First-principles data

PbBr2 (lead bromide), ultrathin sheet by PET-OMAD-S (machine-learned potential) => lowest optical phonon at the zone centre (negative if imaginary) 66.27 cm⁻¹
Al2BrClSe2 (space group Pmm2), +1.2% biaxial strain parallel to (001) by PBE+D3(BJ) => lowest optical phonon at the zone centre (negative if imaginary) 68.37 cm⁻¹, mean electronic relative permittivity 5.633, long-wavelength refractive index (mean over directions) 2.373
WTi3O8 (tungsten titanium oxide) (space group C222) by SevenNet-l3i5 (machine-learned potential) => lowest optical phonon at the zone centre (negative if imaginary) 73.05 cm⁻¹
Au6GaSb (gold gallium antimonide) (space group Pmm2) by PET-OMAD-S (machine-learned potential) (remark: doubtful: it relaxed to a cell whose proportions differ from the given one's by over 8%) => lowest optical phonon at the zone centre (negative if imaginary) 24.39 cm⁻¹
hcp La (space group P63/mmc) by AM05 => lowest optical phonon at the zone centre (negative if imaginary) 34.06 cm⁻¹
B2NP (space group P-6m2) by GFN1-xTB (tight binding) (remark: doubtful: it relaxed to a cell whose proportions differ from the given one's by over 8%) => lowest optical phonon at the zone centre (negative if imaginary) -473.7 cm⁻¹
ordered Ge0.9Si0.1 (space group I-4m2), +1.5% [100]/[001] shear strain by DFT-PBEsol => lowest optical phonon at the zone centre (negative if imaginary) 61.03 cm⁻¹
Ca2ZnAs2 (calcium zinc arsenide) (space group I4/mmm) by PBEsol+D3(BJ) => lowest optical phonon at the zone centre (negative if imaginary) 20.27 cm⁻¹
ordered Al0.75Ga0.25P (space group P-43m), +1.5% [001] uniaxial strain, lateral dimensions fixed by DFT-PBEsol => lowest optical phonon at the zone centre (negative if imaginary) 115.1 cm⁻¹, mean electronic relative permittivity 8.935, long-wavelength refractive index (mean over directions) 2.989
perovskite-type rubidium niobate (space group Amm2) by DFT-PBEsol => lowest optical phonon at the zone centre (negative if imaginary) 29.64 cm⁻¹, mean electronic relative permittivity 5.383
SrSnO2 (space group P21/m) by DFT (LDA) => lowest optical phonon at the zone centre (negative if imaginary) 56.10 cm⁻¹
Cu2NiSn intermetallic (space group F-43m) by DFT-PBE => lowest optical phonon at the zone centre (negative if imaginary) 139.1 cm⁻¹